Computed values

Formula, Symmetry, Case, Theory, Remark, Result
ReSTe, F-43m, "(001) surface, 5.1 Å film", PBE, -, mean distance to the nearest neighbour 2.465 Å; distance between the film's outermost nuclei 3.381 Å; shortest distance between two atoms 2.312 Å
Cr, Im-3m, "(110) surface, 4.0 Å film", PBEsol, doubtful, mean distance to the nearest neighbour 2.277 Å; distance between the film's outermost nuclei 1.790 Å; shortest distance between two atoms 2.277 Å
SnGeSe4, P2/m, "sheet, 2 layers", r2SCAN+D3(BJ), -, mean distance to the nearest neighbour 2.599 Å; height between the outermost atoms 9.300 Å; mean spacing of the layers 6.195 Å
ordered Zr0.5Ti0.5Si, "P2_1/m, #11", "(010) surface plane, 3.7 Å film", PBEsol, -, mean distance to the nearest neighbour 2.521 Å; distance between the film's outermost nuclei 2.086 Å; shortest distance between two atoms 2.382 Å
MgZnO2, C2/m, "(010) surface, 4.5 Å film", PBEsol, -, mean distance to the nearest neighbour 2.022 Å; distance between the film's outermost nuclei 2.939 Å; shortest distance between two atoms 1.982 Å
CoPtCu5, "Cm, #8", "(010) surface plane, 3.9 Å film", PBEsol, -, mean distance to the nearest neighbour 2.416 Å; distance between the film's outermost nuclei 2.617 Å; shortest distance between two atoms 2.116 Å
InAs (indium(III) arsenide), -, "(110) film, about 9 Å thick, with P for the outermost As", PBEsol, -, mean distance to the nearest neighbour 2.564 Å; height between the outermost atoms 6.737 Å; distance from a replaced site to the nearest atom of the rest of the film 2.548 Å
CsCl (caesium chloride), -, "(001) film, about 14 Å thick, with Rb for the outermost Cs", PBEsol, -, mean distance to the nearest neighbour 3.298 Å; height between the outermost atoms 10.14 Å; distance from a replaced site to the nearest atom of the rest of the film 3.233 Å
PtCu2, "P-3m1, #164", "(11-20) surface plane, 5.4 Å film", PBE, -, mean distance to the nearest neighbour 2.508 Å; distance between the film's outermost nuclei 4.039 Å; shortest distance between two atoms 2.463 Å
AlCu, -, "(11-20) film, about 8 Å thick, with Sn for the outermost Al", PBEsol, -, mean distance to the nearest neighbour 2.486 Å; height between the outermost atoms 7.998 Å; distance from a replaced site to the nearest atom of the rest of the film 2.689 Å
Zr4PtZn, "C2/m, #12", "(100) surface plane, 5.4 Å film", PBEsol, -, mean distance to the nearest neighbour 2.753 Å; distance between the film's outermost nuclei 3.165 Å; shortest distance between two atoms 2.727 Å
Hf2ZrSe6, "C2/m, #12", "sheet, 1 layer", PBE+D3(BJ), -, mean distance to the nearest neighbour 2.673 Å; height between the outermost atoms 3.183 Å; lattice constant a 3.741 Å; lattice constant b 19.41 Å
CoNiSi4, "I4_1/amd, #141", "(110) surface plane, 7.6 Å film", PBEsol, -, mean distance to the nearest neighbour 2.304 Å; distance between the film's outermost nuclei 5.778 Å; shortest distance between two atoms 2.271 Å
Al2GaAs3, "I-4m2, #119", "(100) surface plane, 10.0 Å film", PBEsol, -, mean distance to the nearest neighbour 2.447 Å; distance between the film's outermost nuclei 8.527 Å; shortest distance between two atoms 2.424 Å
B2 MnV, -, "(110) surface plane, 8.0 Å film", PBEsol, doubtful, mean distance to the nearest neighbour 2.396 Å; distance between the film's outermost nuclei 6.010 Å; shortest distance between two atoms 2.341 Å
InAlS3, Cm, "sheet, 3 layers", PBE+D3(BJ), -, mean distance to the nearest neighbour 2.395 Å; height between the outermost atoms 23.76 Å; mean spacing of the layers 8.926 Å